HSE06 on r2SCAN geometries predicts that an O atom (bonded to 3 Ga; 3.04 Å from the defect) at an O vacancy (charge 0; the missing O was bonded to 2 Ga and 1 Zn; nearest metals Ga at 1.6 Å, Ga at 1.6 Å, Zn at 2.3 Å, Ga at 2.9 Å and Ga at 3.2 Å) in amorphous GaZnO_x (Ga/Zn = 5/1) (remark: such values missed their lab check; a learned potential made the glass) has a ¹⁷O C_Q of 6.15 MHz.